r2SCAN run on SrSnV2O8 (space group P-3m1), -1.5% biaxial strain in the (11-20) plane finished: strain component in the direction normal to (11-20) = 1.261 %
r2SCAN run on Al₅Ga₂P₄Sb₃ (space group R3m), under biaxial strain of +4.5% in the (11-20) plane finished: strain component in the direction normal to (11-20) = -2.099 %
HSE06 run on InAl5As3Sb3 (space group P3m1), -1% biaxial strain in the (11-20) plane finished: strain component in the direction normal to (11-20) = 0.636 %
HSE06 run on AlAgS₂ (space group P3m1), under biaxial strain of -2.4% in the (11-20) plane finished: strain component in the direction normal to (11-20) = 2.098 %
HSE06 run on SiC (space group P3m1), -1.5% biaxial strain in the (11-20) plane finished: strain component in the direction normal to (11-20) = 0.522 %
r2SCAN run on CuNiSb₂ (space group P-3m1), under biaxial strain of -2% in the (11-20) plane finished: strain component in the direction normal to (11-20) = 1.797 %
HSE06 run on BeZn2STe2 (space group P63mc), +3% biaxial strain in the (11-20) plane finished: strain component in the direction normal to (11-20) = -1.716 %
r2SCAN run on CuNi₂Ru (space group P-6m2), under biaxial strain of -0.5% in the (11-20) plane finished: strain component in the direction normal to (11-20) = 0.434 %
r2SCAN run on ZnCuPdLa (space group R3m), under biaxial strain of -1.2% in the (11-20) plane finished: strain component in the direction normal to (11-20) = 1.135 %
r2SCAN run on Al3NPAs (space group P3m1), +0.5% biaxial strain in the (11-20) plane finished: strain component in the direction normal to (11-20) = -0.460 %
r2SCAN run on NbTaHfC₃ (space group P3m1), under biaxial strain of -1.2% in the (11-20) plane finished: strain component in the direction normal to (11-20) = 0.710 %
r²SCAN+D3(BJ) run on cinnabar-type HgSe, under biaxial strain of +3% in the (11-20) plane finished: strain component in the direction normal to (11-20) = -1.650 %
HSE06 run on In₂S₃ (space group R-3c), under biaxial strain of -3% in the (11-20) plane finished: strain component in the direction normal to (11-20) = 3.097 %
r2SCAN run on B₂PSb (space group R3m), under biaxial strain of +3% in the (11-20) plane finished: strain component in the direction normal to (11-20) = -0.783 %
HSE06 run on MgZn3Se3Te (space group P3m1), +1% biaxial strain in the (11-20) plane finished: strain component in the direction normal to (11-20) = -0.793 %
r2SCAN run on Cu₂Cd₂Ca₃As₄ (space group P-3m1), under biaxial strain of -2.25% in the (11-20) plane finished: strain component in the direction normal to (11-20) = 1.266 %
r2SCAN run on CrTaC (space group P3m1), under biaxial strain of +0.75% in the (11-20) plane finished: strain component in the direction normal to (11-20) = -0.398 %
r2SCAN run on MoN (space group P6₃/mmc), under biaxial strain of -1.2% in the (11-20) plane finished: strain component in the direction normal to (11-20) = 0.857 %
r2SCAN run on Hf6PtAl2 (space group P-62m), -1% biaxial strain in the (11-20) plane finished: strain component in the direction normal to (11-20) = 0.798 %